First-principles data

According to r²SCAN+rVV10, BeMgSe₂ (space group P3m1) has an average volume per atom of 19 Å³ per atom.
At the vdW-DF3-opt2 level, BiB4N4 (space group R-3m) shows a formation energy per atom of -1.2 eV/atom.
At the r²SCAN+rVV10 level, Fe₃GeTe₂ (space group P6₃/mmc) shows a formation energy per atom of -0.1 eV/atom.
According to r²SCAN+U, Li8Mn3Ti4O15 (space group Cm) has a formation energy per atom of -2.7 eV/atom.
At the r²SCAN+U+rVV10 level, NdNi₂O₆Sb (space group C2/m) shows an average volume per atom of 13 Å³ per atom.
At the DFT (r2SCAN) level, BiVO4 (space group P21/c) shows a formation energy per atom of -2.1 eV/atom.
At the r²SCAN+rVV10 level, Co3Bi (space group P-1) shows a max. atomic moment of 1.96 Bohr magnetons and an unsigned degree of spin polarisation at EF of 50 %.
According to DFT (r2SCAN), C₃Mo₂N₂Ti₃ (space group P6₃/mmc) has an E_compound − E_competing phases of 2 meV per atom.